| Formula | Case | Method | Remark | Thermochemical onset at 0 K [eV] |
|---|---|---|---|---|
| gas-phase ion-pair formation e⁻ + SeMe(iPr) → SeMe⁻ + iPr⁺ + e⁻ | - | B2GP-PLYP-D3(BJ)//ωB97X-D3(BJ) | not checked against measurements | 8.15 |
| electron-induced dipolar dissociation of gaseous SiHFCl2 into H⁻ and SiFCl2⁺ | - | PBE0-D3(BJ)//ωB97X-D3(BJ) | not checked against measurements | 11.47 |
| gas-phase ion-pair formation e⁻ + HfCl3(Me-amd) → HfCl2(Me-amd)⁺ + Cl⁻ + e⁻ | Me-amd: N,N'-dimethylacetamidinato | ωB97M-V//ωB97X-D3(BJ) | not checked against measurements | 7.07 |
| electron-induced dipolar dissociation of gaseous GeH3Cl into H⁻ and GeH2Cl⁺ | - | ωB97M-V//ωB97X-D3(BJ) | not checked against measurements | 10.66 |